DFT results

We ran rev-vdW-DF2 on tetragonal Ni2Cu2Al3 (I4mm, #107) and found that its density of states within about 0.2 eV of the Fermi level is 0.334 states/eV per atom.
When triclinic NbMoWPt2Si6 (P1, #1) (P1 ordering, 100% unlike pairs) is calculated with r2SCAN, the density is 9.723 g/cm³, the mean distance to the nearest neighbour is 2.502 Å, the lattice constant a is 4.722 Å, the lattice constant b is 6.646 Å and the lattice constant c is 11.09 Å.
We ran PET-OMAD-S (machine-learned potential) on monoclinic Y3Ga2PbGe (Cm, #8) and found that its lowest optical phonon at the zone centre (negative if imaginary) is 56.21 cm⁻¹.
We ran r2SCAN on orthorhombic ordered Sn0.75Ge0.25O2 (Immm, #71) and found that its volume is 11.4 Å³/atom.
When Ge2Sn2STe3 (Pmmm) is calculated with r2SCAN, the density is 5.995 g/cm³, the mean distance to the nearest neighbour is 2.961 Å, the lattice constant a is 4.250 Å, the lattice constant b is 6.117 Å, the lattice constant c is 8.498 Å and the mean distance from the Ge site to its 6 nearest neighbours is 3.023 Å.
When monoclinic ordered Zr0.75Ti0.25Te2 (C2/m, #12) is calculated with rev-vdW-DF2, the theoretical band gap is 0.00 eV.
We ran HSE06 on orthorhombic URuB4 (Cmmm, #65) (uniaxial ε_[001] = +3%, ε_⊥ = 0) and found that its density of states within about 0.4 eV of the Fermi level is 0.316 states/eV per atom.
When tetragonal Mg2AgAlTe4 (I-42m, #121) (ε_biax = -1.5% in the (100) plane, all other strains zero) is calculated with r2SCAN+rVV10, the hole mass (harmonic mean over directions) is 0.466 m_e, the energy relative to the unstrained cell is 4.337 meV/atom and the mean in-plane stress, positive in tension is -1.491 GPa.